DFT results

r2SCAN meta-GGA gives a (110)-oriented surface of Mn3Au4 (I4/mmm, #139) (9.3 Å thick layer) (remark: not the ground state) a surface energy per unit area of 1.00 J m-2. DFT (PBEsol) gives a (100)-oriented surface of Fe3Pt (I4/mmm, #139) (3.7 Å thick layer) a surface energy per unit area of 2.54 J m-2. mBEEF predicts that a (001)-oriented surface of Te (Pm-3m, #221) (16.2 Å thick layer) has a surface energy per unit area of 0.16 J m-2. HISS+SOC predicts that a (010)-oriented surface of YAlN2 (Pna21, #33) (10.5 Å thick layer) (remark: doubtful: it includes the strain energy of another functional's geometry) has a surface energy per unit area of 1.59 J m-2. DFT (PBEsol) gives a (11-20)-oriented surface of SrPdP (P-6m2, #187) (8.2 Å thick layer) a surface energy per unit area of 1.17 J m-2. DFT (PBEsol) predicts that the (100) surface of NaAg2AsO4 (I-42m) (12.3 Å film) has a surface energy per unit area of 0.62 J m-2. r2SCAN meta-GGA predicts that a (001)-oriented surface of Au5Zn2Al2 (C2/m, #12) (5.2 Å thick layer) has a surface energy per unit area of 0.63 J m-2. DFT (PBEsol) gives a (11-20)-oriented surface of CsHgBiF6 (P312, #149) (6.2 Å thick layer) a surface energy per unit area of 0.16 J m-2.